Simulation summary

N-for-Si substitution in the near-interface region of SiO2 on polar-oriented 4H-SiC, site bound to 4 C in 4H-SiC, 0.6 Å from interface 2, where its (000-1) carbon face meets SiO2
functional: HISS
remark: one site in one model; includes a wider rearrangement of the stack; the same calculation in HSE06 missed its lab check
+1/0 CTL referenced to the 4H-SiC VBM: 2.02 eV
0/-1 CTL referenced to the 4H-SiC VBM: 3.08 eV